With r²SCAN+rVV10, we obtain for Pd3 supported on trimethylsilylated α-cristobalite SiO2(101) with OSiMe3 and OH surface densities of 2.4 and 2.4 nm⁻², respectively (most stable 3D or vertical isomer) (remark: may include a change of the surface itself; an atom lies within the surface) a shortest Pd-Pd internuclear distance in the cluster of 2.46 angstrom, a d_min to surface H of 1.80 angstrom, a Q_Bader of the cluster of 0.01 e, a sum of the Hirshfeld spin moments of the cluster atoms of 0.0 μ_B and an adhesion energy relative to the free cluster frozen in its supported geometry (positive = bound) of 2.02 eV.